Calculated properties

Q: What does LDA give for Sr2Ca3Bi2O2 (P-4m2) (remark: doubtful: it includes the strain energy of another functional's geometry)?
A: The ΔH_mix relative to Sr5Bi2O2 (P4/mmm) and Ca5Bi2O2 (P4/mmm) is 12.75 meV per atom.